Simulation summary

gas-phase reaction Al(Me-amd)Cl2 → Al(CH3)Cl2 + CH3NCNCH3, Me-amd: N,N'-dimethylacetamidinate; optB88-vdW//PBE0-D3(BJ) (remark: the same calculation in ωB97M-V missed its lab check on main-group barriers; the saddle lies below the separated products; a bond opens before this saddle, over an unknown barrier); activation enthalpy at 298 K (one step): 226.6 kJ/mol
insertion VOCl₃(g) + SiH₂(g) → VO(SiH₂Cl)Cl₂(g); PBE0-D3(BJ)//ωB97X-D3(BJ) (remark: the same calculation in ωB97M-V missed its lab check on activation energies); activation enthalpy at 298 K (from separated reactants, singlet path): -39.9 kJ/mol
gas-phase reaction MoF6 + Si(NH2)(OSiH3)3 → Mo(NHSi(OSiH3)3)F5 + HF, second reactant: a molecular model of an amino group on oxide; surface modeled: silicon oxynitride; PW6B95-D3(BJ)//ωB97X-D3(BJ) (remark: not checked against measurements); activation enthalpy at 298 K (from separated reactants, singlet path): 56.9 kJ/mol
homogeneous gas-phase reaction in which Si(CH₃)₃(N(CH₃)₂) exchanges a ligand with AlH₃ to yield SiH(CH₃)₂(N(CH₃)₂) and AlH₂(CH₃); CCSD(T)//ωB97X-D3(BJ) (remark: not checked against measurements); activation enthalpy at 298 K (from separated reactants, singlet path): 68.6 kJ/mol
the gas-phase reaction cyclo[C(CH2CH3)CH2CH2CH2CH] → cyclo[C(CH2CH3)CHCH2CHCH] + H2; rev-vdW-DF2//PBE0-D3(BJ) (remark: the same calculation in ωB97M-V missed its lab check on main-group barriers); activation enthalpy at 298 K (one step): 208.5 kJ/mol
gas-phase reaction TiMe4 + H2O → TiMe3(OH) + CH4; CCSD(T)//PBE0-D3(BJ) (remark: not checked against measurements; the barrier from the reactants' complex may be much higher); activation enthalpy at 298 K (one step, from separated reactants): 7.6 kJ/mol
gas-phase reaction Ge(NMe2)4 + HF → GeF(NMe2)3 + HNMe2; ωB97M-V//PBE0-D3(BJ) (remark: not checked against measurements; the reactants first form a complex; the barrier from the reactants' complex may be much higher); activation enthalpy at 298 K (one step, from separated reactants): -3.7 kJ/mol; Gibbs energy of activation at 298 K and 1 bar (one step, from separated reactants): 39 kJ/mol; Gibbs energy of activation at 500 K and 1 bar (one step, from separated reactants): 68 kJ/mol; Gibbs energy of activation at 700 K and 1 bar (one step, from separated reactants): 98 kJ/mol
gas-phase silylation reaction WOCl₄ + SiH₄ → WO(SiH₃)Cl₃ + HCl; ωB97M-V//ωB97X-D3(BJ) (ωB97X-V for some structures) (remark: not checked against measurements); activation enthalpy at 298 K (from separated reactants, singlet path): 134.9 kJ/mol
gas-phase reaction SiMeCl3 + HF → SiMeFCl2 + HCl; ωB97M-V//PBE0-D3(BJ) (remark: not checked against measurements; the barrier from the reactants' complex may be much higher); activation enthalpy at 298 K (one step, from separated reactants): 113.6 kJ/mol; Gibbs energy of activation at 298 K and 1 bar (one step, from separated reactants): 154 kJ/mol; Gibbs energy of activation at 500 K and 1 bar (one step, from separated reactants): 183 kJ/mol; Gibbs energy of activation at 700 K and 1 bar (one step, from separated reactants): 212 kJ/mol
the gas-phase reaction H2O + SiH(OSiH3)3 → H2 + Si(OH)(OSiH3)3, second reactant: a molecular model of a hydride; surface modeled: silica; r2SCAN-D4//ωB97X-D3(BJ) (remark: not checked against measurements); activation enthalpy at 298 K (from separated reactants, singlet path): 117.5 kJ/mol
gas-phase reaction Bi(NEtMe)3 + NH3 → Bi(NH2)(NEtMe)2 + HNEtMe; PBE0-D3(BJ) (remark: not checked against measurements; the barrier from the reactants' complex may be much higher); activation enthalpy at 298 K (one step, from separated reactants): 46.5 kJ/mol; activation entropy at 298 K and 1 bar (one step, from separated reactants): -156 J/(mol K)
the gas-phase reaction SiCl3(NHEt) → SiHCl3 + HN=CHMe; CCSD(T)//PBE0-D3(BJ) (remark: not checked against measurements); activation enthalpy at 298 K (one step): 305.2 kJ/mol
gas-phase reaction SiH2Me2 → SiHMe + CH4; PBE0-D3(BJ) (remark: the same calculation in ωB97M-V missed its lab check); activation enthalpy at 298 K (one step): 297.1 kJ/mol; activation entropy at 298 K and 1 bar (one step): 17 J/(mol K)
gas-phase reaction ZnCl(NHEt) → ZnCl(NH2) + C2H4; ωB97M-V//PBE0-D3(BJ) (remark: not checked against measurements); activation enthalpy at 298 K (one step): 275.2 kJ/mol; Gibbs energy of activation at 298 K and 1 bar (one step): 277 kJ/mol; Gibbs energy of activation at 500 K and 1 bar (one step): 278 kJ/mol; Gibbs energy of activation at 700 K and 1 bar (one step): 279 kJ/mol
the gas-phase reaction Si(CH3)2(N(CH3)2)2 + cyclo[NHSiH2NHSiH2] → Si(CH3)2(N(CH3)2)(cyclo[NSiH2NHSiH2]) + HN(CH3)2, second reactant: a molecular model of a silazane ring of two Si; surface modeled: silicon nitride; PBE0-D3(BJ)//ωB97X-D3(BJ) (remark: not checked against measurements; a structure keeps a stray imaginary mode); activation enthalpy at 298 K (from separated reactants, singlet path): 103.9 kJ/mol
gas-phase reaction Mg(EtCp)2 + HF → Mg(EtCp)F + EtCpH; r2SCAN-D4//PBE0-D3(BJ) (remark: not checked against measurements; the saddle lies below the separated products; the reactants first form a complex; the barrier from the reactants' complex may be much higher); activation enthalpy at 298 K (one step, from separated reactants): -49.0 kJ/mol